Formula	Method	Result
InGaO3(11-20)/cubic CdS(110)	r²SCAN+rVV10 with HSE06 band edges	valence band step from CdS to InGaO3 -1.31 eV; conduction band step from CdS to InGaO3 -0.124 eV
BeF2(10-10)/ScAlO3(100), lattice match 2	r²SCAN+rVV10 with HSE06 band edges	valence band step from ScAlO3 to BeF2 -3.13 eV; conduction band step from ScAlO3 to BeF2 1.40 eV
Rb2S(110)/SnTe(110)	r²SCAN+rVV10 with HSE06 band edges	valence band step from SnTe to Rb2S -1.51 eV; conduction band step from SnTe to Rb2S 1.20 eV
SiC2N4(110)/TiS3(10-1)	r²SCAN+rVV10 with HSE06 band edges	valence band step from TiS3 to SiC2N4 -1.64 eV; conduction band step from TiS3 to SiC2N4 2.84 eV
cubic ZnS(110)/K2Se(110)	r²SCAN+rVV10 with HSE06 band edges	valence band step from K2Se to ZnS 0.385 eV; conduction band step from K2Se to ZnS 0.828 eV
K2O(111)/InS(010)	r²SCAN+rVV10 with HSE06 band edges	valence band step from InS to K2O 1.16 eV; conduction band step from InS to K2O 2.49 eV
P42/mnm TiO2(100) on F-43m AlAs(100)	r²SCAN+rVV10 with HSE06 band edges	valence band step from AlAs to TiO2 -2.75 eV; conduction band step from AlAs to TiO2 -1.36 eV
NaBr(110)/ZnAl2O4(110), lattice match 2	r²SCAN+rVV10 with HSE06 band edges	valence band step from ZnAl2O4 to NaBr 0.0988 eV; conduction band step from ZnAl2O4 to NaBr -0.603 eV
NaF(100)/InGaP2(112) [zincblende (110)]	r²SCAN+rVV10 with HSE06 band edges	valence band step from InGaP2 to NaF -4.44 eV; conduction band step from InGaP2 to NaF 2.62 eV
CdZnTe2(100) [zincblende (110)]/CdTe(110)	r²SCAN+rVV10 with HSE06 band edges	valence band step from CdTe to CdZnTe2 0.0826 eV; conduction band step from CdTe to CdZnTe2 0.321 eV
AlInAs2(100) [zincblende (110)]/rhombohedral InSe(0001)	r²SCAN+rVV10 with HSE06 band edges	valence band step from InSe to AlInAs2 0.459 eV; conduction band step from InSe to AlInAs2 0.733 eV
Pm-3m KMgF3(110) on P-4m2 AlGaAs2(100) [zincblende (110)], fit 2	r²SCAN+rVV10 with HSE06 band edges	valence band step from AlGaAs2 to KMgF3 -6.98 eV; conduction band step from AlGaAs2 to KMgF3 1.07 eV
SrSnO3(010)/cubic CsPbBr3(100)	r²SCAN+rVV10 with HSE06 band edges	valence band step from CsPbBr3 to SrSnO3 -3.00 eV; conduction band step from CsPbBr3 to SrSnO3 -0.453 eV
TiCoSb(110)/NbFeSb(110)	r²SCAN+rVV10 with HSE06 band edges	valence band step from NbFeSb to TiCoSb -0.0964 eV; conduction band step from NbFeSb to TiCoSb 0.0477 eV
Ar(100)/PbS(100)	r²SCAN+rVV10 with HSE06 band edges	valence band step from PbS to Ar -6.58 eV; conduction band step from PbS to Ar 3.38 eV
TiO2(112) (I4_1/amd)/CaWO4(001)	r²SCAN+rVV10 with HSE06 band edges	valence band step from CaWO4 to TiO2 0.859 eV; conduction band step from CaWO4 to TiO2 -1.13 eV